At the SevenNet-0 (machine-learned potential) level, In2Ir2MgNiTi3 in Amm2, no. 38 shows a softest optical mode frequency at q = 0 (negative if unstable) of 53.65 cm^-1.

According to MACE-MPA-0 (machine-learned potential), C2Hf7N2Nb in Pmm2, no. 25 has a softest optical mode frequency at q = 0 (negative if unstable) of 28.77 cm^-1.

According to GFN1-xTB (tight binding), Nb6V in R-3 has a softest optical mode frequency at q = 0 (negative if unstable) of 83.54 cm^-1.

At the PBEsol level, Mg4Sc2N (magnesium scandium nitride) in I4/mmm, no. 139 shows a softest optical mode frequency at q = 0 (negative if unstable) of 104.8 cm^-1.